DFT results

Q: What does PBEsol ΔSCF on r2SCAN+rVV10 geometries give for an O atom (bonded to C, and to Al of the surface) of intact adsorbed acetic acid on AlN(0001) with 3/4 ML of F (1 ML = one per top-layer Al atom) (surface coverage 1.00 nm⁻²) (remark: its lab check passed, but had no case like this; the slab has an unscreened polarization field; the slab's own field lowers the top's lines by roughly 0.55 eV against the substrate's; a bond of the surface opens)?
A: The binding energy Eb of the oxygen 1s level with respect to the vacuum level of the surface without adsorbates (calibrated to one measured line) is 540.03 eV.

Task: estimate the HSE06 ΔSCF on r2SCAN+rVV10 geometries result for an O atom (in C5H9O2; bonded to C, and to Si of the surface; accepting an H bond from O) of reacted acetylacetone (enol) (turned into C5H9O2 (with H from the slab, on Si)) on α-cristobalite SiO₂(101), 4.9 Si-H nm⁻² (surface coverage 0.61 nm⁻²) (remark: its lab check passed, but had no case like this; other products may be lower).
Answer: binding energy Eb of the oxygen 1s level with respect to the vacuum level of the surface without adsorbates (calibrated to one measured line) 537.53 eV and O 1s binding energy shift relative to the substrate peak -0.10 eV